DFT results

[HSE06 with spin–orbit coupling] YScW₂N₆ (yttrium scandium tungsten nitride) (C2/c, monoclinic), valence-band holes: highest power factor over relaxation time (300 K) = 7.9 ×10¹⁰ W/(m K² s), highest power factor over relaxation time (600 K) = 19 ×10¹⁰ W/(m K² s), highest power factor over relaxation time (900 K) = 29 ×10¹⁰ W/(m K² s)
[r2SCAN with spin–orbit coupling] Mg3Zr2TiN6 (C2/m), holes (remark: The undoped crystal's own electrons and holes change the coefficient by 10 μV/K or more up to 10¹⁸ per cm³ at 900 K, and the second set's often at heavier doping and lower temperature too. Those values hang on the gap, and on giving electrons and holes the same relaxation time. r2SCAN usually makes a gap too narrow. HSE06 gives these bands a gap of 1.72 eV): highest power factor over relaxation time (300 K) = 17 ×10¹⁰ W/(m K² s), highest power factor over relaxation time (600 K) = 47 ×10¹⁰ W/(m K² s), highest power factor over relaxation time (900 K) = 75 ×10¹⁰ W/(m K² s)